Calculated properties

Crystal  Symmetry  Case  Theory  Remark  Result
cyclo[CH2CH2CH2CH2CH2CH]* → cyclo[CH2CH2CH2CH2CHCH]* + H* on W(110)  -  -  rev-vdW-DF2  -  d(C–H) at the transition state for the bond being cleaved 1.46 Å; magnitude of the TS imaginary frequency with the slab atoms held fixed 911 1/cm; transition-state net Bader charge of the adsorbate -0.63 e; zero-point energy contribution to the forward activation barrier -0.16 eV
gas-phase dissociative ionization e⁻ + SnF4(SMe2) → SnF3(SMe2)⁺ + F + 2 e⁻  -  -  r2SCAN-D4//ωB97X-D3(BJ)  not checked against measurements  0 K thermochemical threshold energy 12.12 eV
F atom transfer from adsorbed SiFI2 to the Si-terminated NbSi2(10-12) surface, leaving SiI2*  -  -  harmonic transition-state theory on optB88-vdW//rev-vdW-DF2  the same calculation in rev-vdW-DF2 missed its lab check on barriers  decadic logarithm of the forward rate coefficient in s⁻¹ at 200 °C 6.4; decadic logarithm of the forward rate coefficient in s⁻¹ at 300 °C 7.5; decadic logarithm of the forward rate coefficient in s⁻¹ at 400 °C 8.3
alpha-SnO  P4/nmm  P on Sn's site  DD-RSH-CAM  -  shortest P–O separation, defect charge +1 1.61 Å; magnitude of the P displacement from its lattice site for defect charge +1 0.62 Å